Calculated properties

Crystal & Symmetry & Case & Theory & Remark & Result \\
\hline
amorphous HfO$_2$ with 0.8 S-for-O substitutions per nm² on its originally clean surface & - & reaction O(surface) + 1/2 S2(g) → S(surface) + 1/2 O2(g), 1.20 nm² cell & rev-vdW-DF2//r²SCAN+rVV10 & not checked against measurements; one patch of a glass that a learned potential made & mean energy of reaction for building up this coverage from zero 1.33 eV \\
the reaction AlH2(hfac)* → AlH(hfac)* + H* on Al-terminated θ-CuAl2(001) & - & hfac: hexafluoroacetylacetonate & harmonic transition-state theory on rev-vdW-DF2 & this method missed its lab check on barriers & log10 of the forward rate constant in s⁻¹ at 200 °C 7.9; log10 of the forward rate constant in s⁻¹ at 300 °C 8.8; log10 of the forward rate constant in s⁻¹ at 400 °C 9.5; log10 of the backward rate constant in site⁻¹ s⁻¹ at 300 °C and unit coverages 8.3; log10 of the reaction probability per gas-surface collision at 300 °C 0.0 \\
O$_2$(ads) → 2 O(ads) on Ir(111) covered with 2.9 CH$_2$CHCH$_2$ nm⁻² & - & 1.03 nm² cell & rev-vdW-DF2 & this method missed its lab check on clean surfaces' barriers & forward barrier E$_a$,fwd, referenced to the adsorbed reactant 0.07 eV; reverse activation barrier from the separately adsorbed products 2.41 eV; E$_{TS}$(covered) − E$_{TS}$(clean), both relative to the gas phase -0.29 eV \\
a-InGaZnO$_4$ model prepared by cooling at 270 K/ps & - & hydroxyl's O at interstitial H (charge +1) & r²SCAN with half a core hole & such values missed their lab check; a learned potential made the glass; some sites include a lasting rearrangement of the glass & ⟨E$_{onset}$⟩ of the O K edge (mean of 16 sites, σ$_{abs}$ = 0.25 Mb, broadening 1 eV, aligned to exp. ZnO peak) 533.62 eV; oxygen K-edge X-ray absorption threshold, lowest of 16 sites, taken where the cross section reaches 0.25 Mb with 1 eV broadening and calibration against the measured peak of ZnO 532.63 eV; highest O K-edge XAS onset energy among 16 sites (at a cross section of 0.25 Mb, broadened by 1 eV, aligned to the experimental ZnO peak) 534.50 eV; standard deviation (1σ) of the O K-edge absorption onset over 16 sites 0.49 eV; ⟨E$_{onset}$⟩ of O K-edge XAS over the 3 sites bound to 2 In and 1 Zn (σ = 0.25 Mb, 1 eV smearing, energy scale set by the measured ZnO peak) 533.30 eV; ⟨E$_{onset}$⟩ of O K-edge XAS over the 3 sites bound to 1 In and 1 Ga (σ = 0.25 Mb, 1 eV smearing, energy scale set by the measured ZnO peak) 533.72 eV \\
monoclinic P21/c Hf$_{0.5}$Zr$_{0.5}$O$_2$ with 12.5% of the cation sites substituted by V and 3.12% left vacant for charge compensation & - & stress-free, one quasi-random Zr14Hf13V4O64 cell & r²SCAN+rVV10 & not checked against measurements & min(a$_{pc}$, b$_{pc}$, c$_{pc}$) 5.077 Å; b$_{pc}$ (a$_{pc}$ ≤ b$_{pc}$ ≤ c$_{pc}$) 5.133 Å; longest pseudocubic lattice constant 5.332 Å \\
vapor-phase conversion of Si(CH3)4 and AlCl3 into SiCl(CH3)3 and Al(CH3)Cl2 by exchange of ligands & - & - & ωB97M-V//ωB97X-D3(BJ) & not checked against measurements & enthalpy change of the reaction at 298 K 23.2 kJ mol⁻¹; molar Gibbs energy change on reaction at 100 °C and a pressure of 1 bar 11.9 kJ mol⁻¹; molar Gibbs energy change on reaction at 200 °C and a pressure of 1 bar 9.2 kJ mol⁻¹; molar Gibbs energy change on reaction at 300 °C and a pressure of 1 bar 6.6 kJ mol⁻¹; molar Gibbs energy change on reaction at 400 °C and a pressure of 1 bar 4.0 kJ mol⁻¹ \\
H_i in a-In-Zn-O (In:Zn = 1:5) & - & mean over samples, Fermi level at the conduction band minimum, against ½H2 & HISS & a learned potential made the glass; the activation energy is too high, to judge by measurements & E$_f$ + E$_m$ (lowest formation energy, long-range migration barrier), q = +1 0.43 eV \\
reaction RuOI(g) → RuO(g) + I(g) & - & - & PBE0-D3(BJ)//ωB97X-D3(BJ) & not checked against measurements; a ground state's spin is unsure & bond strength (BDE, 0 K) 2.55 eV \\
*SiBrCl$_2$ → *SiCl$_2$ + *Br on t-MoSi$_2$(112) (tetragonal phase, Si-terminated) & - & - & r²SCAN+rVV10//rev-vdW-DF2 & the same calculation in rev-vdW-DF2 missed its lab check & forward barrier E$_a$,fwd, referenced to the adsorbed reactant 0.24 eV \\
CH$_3$F/Cu(111), clean surface & - & coverage 1.14 per nm², intact & r²SCAN+rVV10 & - & energy cost of deforming the surface to its adsorbed geometry 0.01 eV; deformation energy of the adsorbate 0.00 eV; interaction term of the adsorption energy, with adsorbate and surface in their deformed geometries -0.29 eV; nonlocal dispersion component of E$_{ads}$ -0.16 eV; zero-point energy change upon adsorption (ΔZPE) 0.02 eV; largest harmonic wavenumber of the adsorbed species 3130 cm⁻¹ \\
(Mg, Ti)-codoped w-GaN with Mg on 16.7% and Ti on 16.7% of cation sites & - & (0001) film at 0% biaxial strain, one quasi-random Ga32Mg8Ti8N48 cell & r²SCAN+rVV10 & this method missed its lab check & optical dielectric constant normal to the c-axis 5.79; optical dielectric constant along the c-axis 6.02 \\
SiO$_2$ (amorphous, 4.1 surface OH per nm²) & - & C atom (in a molecule with no bond to the surface; bonded to 3 H and Si; one of 3 alike) of intact adsorbed trimethyl(pyrrolidino)silane, coverage 0.69 per nm² & HSE06 ΔSCF on r²SCAN+rVV10 geometries & its lab check passed, but had no case like this; one small patch, and a learned potential made the glass; the surface is metastable, as it has a lower form; at best metastable, as a reacted form is lower & BE(C 1s) relative to E$_{vac}$ of the surface prior to adsorption (single-line experimental calibration) 290.07 eV \\
gaseous SiF2(OH)2 & - & name: difluorodihydroxysilane & binary-encounter-Bethe (BEB) theory on Hartree-Fock orbitals with an ωB97M-V threshold & not checked against measurements & electron-impact TICS at 200 eV 6.50 Å²; electron-impact TICS at 500 eV 4.23 Å²; electron-impact TICS at 1000 eV 2.68 Å² \\
uncovered Pt(111) surface & - & reaction Cl* + SiMe3* → SiMe3Cl (ligand's removal by a reducing agent's fragment; following SiMe3Cl → SiMe3* + Cl*; the grafted Si is bonded to one Pt of the surface), 1.07 nm² cell & r²SCAN+rVV10 & its electronic state is in doubt & Bader charge on the reacting Si atom in the transition state 2.66 e; Bader charge on the reacting Cl atom in the transition state -0.48 e \\
gas-phase dissociation SiCl(OEt)⁻ → Si(OEt)⁻ + Cl & - & - & ωB97M-V//ωB97X-D3(BJ) & not checked against measurements & fragmentation energy at 0 K 4.73 eV \\
anatase TiO$_2$:Ca,H (1 Ca replacing Ti, 2 interstitial H, 8-formula-unit cell) & - & lowest arrangement found, stress-free, space group P1, the ideal anatase cell's axes a ≤ b & PBEsol on r²SCAN+rVV10 geometries & not checked against measurements & site-averaged aa component of the Ti Born effective charge tensor 6.12 e; bb component of the Born effective charge tensor averaged over Ti sites 5.86 e; mean Born effective charge Z*$_{cc}$ of Ti 5.39 e; site-averaged aa component of the Ca Born effective charge tensor 2.45 e; bb component of the Born effective charge tensor averaged over Ca sites 2.50 e; mean Born effective charge Z*$_{cc}$ of Ca 2.73 e \\
pristine RuAl(110) & - & surface Ru atom (bonded to H, 6 Al and 4 Ru; level with the adsorbate-free surface's top heavy atom; one of 2 alike) beside reacted AsH3 (split into AsH (on Al and Ru) and 2 × H (on Ru)), coverage 1.00 per nm² & r²SCAN ΔSCF on r²SCAN+rVV10 geometries & its lab check passed, but had no case like this; other products may be lower & ruthenium 3d5/2 core-electron binding energy shift (ΔCEBE) from the same level in the substrate -0.02 eV; initial-state component of the Ru 3d5/2 binding energy shift with respect to the substrate line 0.08 eV; screening component of the substrate-referenced ruthenium 3d5/2 binding-energy shift -0.10 eV \\
Cu_4 cluster on TiN(111) with NH at 100% of the next-layer N sites & - & lowest form found, unreacted with the surface & r²SCAN+rVV10 & this method missed its lab check; an idealized termination & energy gain per atom on clustering of isolated adatoms (positive if clustering is favourable) 0.33 eV; adatom detachment energy (one atom, final state an isolated adatom) 0.29 eV; energy per atom above the bulk-metal reference 1.73 eV; average binding energy per atom of the supported cluster, free-atom reference (positive = bound) 2.41 eV; E$_{frag}$ (2 + 2 atoms, fragments adsorbed) 1.13 eV \\
bare GaN(10-10) & - & C atom (in C2H5O; bonded to 3 H and C) of reacted EtOH (split into C2H5O (on Ga) and H (on N)), coverage 1.01 per nm² & PBEsol ΔSCF on r²SCAN+rVV10 geometries & not checked against measurements; other products may be lower & core-level C 1s binding-energy shift (relative to C bonded to 3 H and C in gaseous EtOH) -1.35 eV \\
tetragonal PbTiO$_3$(001) film (space group P4mm) between two short-circuited SrO-terminated SrRuO$_3$(001) electrodes & - & 17 cation planes thick, ending in TiO2, cubic perovskite SrRuO3 strained to fit the film, abrupt single-domain model & PBEsol with a finer k-mesh on r²SCAN+rVV10 geometries & the same calculation in r2SCAN+rVV10 missed its lab check; sensitive to spin; carriers spilled into the film in r2SCAN+rVV10, so barriers and fields reflect a pinned band edge, not the interface; includes any change in the interface's bonding & electron barrier change ΔΦ$_n$ upon polarization switching (away from the electrode minus toward it) 1.23 eV \\
indium zinc oxide (amorphous, 1 In per 2 Zn) & - & O atom (neighbours Zn at 1.95 Å (which has 4 O), Zn at 1.97 Å (4 O), In at 2.19 Å (6 O), In at 2.30 Å (6 O); 2.44 Å from the defect) at interstitial H (charge 0; as H on metal; nearest metals Zn at 1.7 Å, In at 2.4 Å, Zn at 2.8 Å, In at 2.9 Å and Zn at 3.1 Å) & LAK on r²SCAN geometries & a learned potential made the glass; the structure isn't a minimum in HSE06; this form is never the stable one in HSE06 & isotropic ¹⁷O hyperfine constant a$_{iso}$ -42.6 MHz; principal value of A(¹⁷O) with the smallest magnitude -14.6 MHz; principal ¹⁷O hyperfine coupling constant of intermediate magnitude -15.1 MHz; principal ¹⁷O HFCC (largest in magnitude) -98.2 MHz \\
gas-phase dissociation SiMe2(iPr)⁻ → SiMe2⁻ + iPr & - & - & ωB97M-V//ωB97X-D3(BJ) & not checked against measurements & fragmentation energy at 0 K 2.96 eV \\
amorphous SiO$_2$ (OH/Si = 1/6, modeled as Si$_{36}$O$_{75}$H$_6$) & - & one Kr atom, at one cell's lowest site, centred 3.16 Å from the nearest atom of the undisturbed glass, closest contact Kr to O 3.23 Å & r²SCAN+rVV10 & not checked against measurements; the glass is a bond-switching model & insertion energy (from the gas phase, negative when bound) -0.23 eV; ZPE correction to E$_{sol}$ 0.01 eV \\
addition of H$_2$O to [GeCl$_3$(OH)$_2$]⁻ with loss of H⁺ to form [GeCl$_3$(OH)$_3$]²⁻ in aqueous media & - & - & ωB97M-V/SMD//B3LYP-D4 with 12 explicit outer waters plus a DLPNO-CCSD(T) correction found without them & the same calculation in ωB97M-V/SMD missed its lab check; the method's mean absolute error on like measurements is 1.9 log units & acid dissociation exponent at 25 °C 9.6 \\
Ru & P63/mmc & cleavage through a sheet of Ti on Ru sites in the (0001) plane, 3.95 Ti per nm² or 1 per 4 primitive cells of the plane, neutral cell, cut between atomic planes 2.13 Å apart & r²SCAN+rVV10 on r²SCAN geometries & not checked against measurements & relaxed W$_{sep}$ (total for the two surfaces) 6.37 J/m2 \\
gaseous Si(OMe)3(O2CH) & - & name: (formato)trimethoxysilane & binary-encounter-Bethe (BEB) theory on Hartree-Fock orbitals with an ωB97M-V threshold & not checked against measurements & electron-impact TICS at 100 eV 18.6 Å²; electron-impact TICS at 200 eV 15.8 Å²; electron-impact TICS at 500 eV 9.71 Å²; electron-impact TICS at 1000 eV 6.00 Å² \\
an intermediate of the gas-phase ligand exchange TaF5 + Al(CH3)2Cl → TaClF4 + Al(CH3)2F & - & singlet, with both the old and the new bonds & PW6B95-D3(BJ)//ωB97X-D3(BJ) & not checked against measurements & enthalpy relative to the separated reactants at 298 K -128.1 kJ mol⁻¹ \\
MoO2Cl2 adsorbed on bare bixbyite Y2O3(111) & - & coverage 0.52 per nm², intact & r²SCAN+rVV10 & partly dissociated, with a bond stretched by over 18%; at best metastable, as a reacted form is lower in r2SCAN+rVV10 & shortest Cl(adsorbate)-Y(surface) bond length 2.77 Å; shortest O(adsorbate)-Y(surface) bond length 2.38 Å; shortest Mo(adsorbate)-O(surface) bond length 1.84 Å; maximum change in Mo–Cl bond length upon adsorption 0.422 Å; maximum change in Mo–O bond length upon adsorption 0.070 Å \\
Zr$_4$Al$_3$ & P6/mmm, No. 191 & substitutional Zr on the Al sublattice paired with a single Al vacancy & DFT-PBEsol & not checked against measurements & complex binding energy (Al vacancy and Zr on Al's site, positive means attraction) 0.91 eV \\
titanium monosilicide & Pnma, No. 62 & F at a vacancy trap on the Ti sublattice & PBEsol on rescaled r²SCAN geometries & not checked against measurements & base-10 logarithm of the number of vacancies per host atom needed to bind half of the fluorine atoms at 100 °C -20.3; base-10 logarithm of the number of vacancies per host atom needed to bind half of the fluorine atoms at 400 °C -11.6; base-10 logarithm of the number of vacancies per host atom needed to bind half of the fluorine atoms at 800 °C -7.6 \\
bare W(110) slab & - & tricarbonyl(trimethylenemethane)ruthenium adsorbed on a full inhibitor layer of acetic acid (bound by AcOH → C2H3O2* + ½ H2; 7.4 per nm²), 1.48 nm² cell & optB88-vdW//r²SCAN+rVV10 & not checked against measurements & molecular adsorption energy (negative if bound) -0.48 eV \\
gas-phase dissociative electron attachment e⁻ + Zn(allyl)Cl → Zn(allyl) + Cl⁻ & - & - & B2GP-PLYP-D3(BJ)//ωB97X-D3(BJ) & not checked against measurements & 0 K thermochemical threshold energy 0.98 eV \\